Simulation summary

Task: estimate the r²SCAN+U result for Ba6SrNi2O9 (I4mm).
Answer: bulk modulus 87 GPa

Task: estimate the r2SCAN result for Sn2Hf3Al2Ga2O16 (C2/m).
Answer: bulk modulus 184 GPa

In the lab, HgS (α (cinnabar), P3121) shows a bulk modulus of 19.4 GPa (298 K).
Task: estimate the r2SCAN result for beta-HgS (F-43m).
Answer: bulk modulus 58 GPa

Q: What does r²SCAN+rVV10 give for In4PdNi3 (P-6m2)?
A: The bulk modulus is 121 GPa.

Task: estimate the r²SCAN+U result for MnLiF3 (Pc).
Answer: bulk modulus 59 GPa

Q: What does r2SCAN give for DyNiCuSi2 (I-4m2)?
A: The bulk modulus is 139 GPa.

Task: estimate the r²SCAN+rVV10 result for In3BiTe2 (P-3m1).
Answer: bulk modulus 50 GPa

Q: What does r2SCAN give for HgMg2Te3 (I-4m2)?
A: The bulk modulus is 38 GPa.